Calculated properties

Formula, Case, Theory, Remark, Thermochemical threshold energy at 0 K [eV]
gas-phase dissociative ionization e⁻ + MoCl3(OtBu) → MoCl3 + OtBu⁺ (rearranged) + 2 e⁻, -, ωB97M-V//ωB97X-D3(BJ), not checked against measurements, 9.24
the gas-phase ion-pair formation e⁻ + GaMe2(hfac) → GaMe(hfac)⁺ + CH3⁻ + e⁻, hfac: hexafluoroacetylacetonato, PBE0-D3(BJ)//ωB97X-D3(BJ), not checked against measurements, 9.67
gas-phase electron-impact dissociative ionization e + CF3CH2OCF2CHF2 → CHF2CF2OCHCF3⁺ + H + 2e, "parent molecule: 1,1,2,2-tetrafluoroethyl 2,2,2-trifluoroethyl ether", PBE0-D3(BJ)//ωB97X-D3(BJ), -, 12.50
the gas-phase dissociative ionization e⁻ + BCl(OEt) → BCl + OEt⁺ (rearranged) + 2 e⁻, -, CCSD(T)//ωB97X-D3(BJ), not checked against measurements, 10.35
the gas-phase dissociative ionization e⁻ + InF2(OH) → InF2 + OH⁺ + 2 e⁻, -, B2GP-PLYP-D3(BJ)//ωB97X-D3(BJ), not checked against measurements, 16.31
the gas-phase dissociative ionization e⁻ + TeO2(OH)2 → TeO(OH)2⁺ + O + 2 e⁻, -, B2GP-PLYP-D3(BJ)//ωB97X-D3(BJ), not checked against measurements, 12.16
the gas-phase dissociative ionization e⁻ + Mo(NH2)4 → Mo(NH2)3 + NH2⁺ + 2 e⁻, -, PBE0-D3(BJ)//ωB97X-D3(BJ), not checked against measurements, 13.94
gas-phase DEA pathway of Rh(SiH3)(CO)2 with Rh(SiH3)(CO)⁻ as the ionic fragment and CO as the neutral fragment, -, PBE0-D3(BJ)//ωB97X-D3(BJ), not checked against measurements, 0.26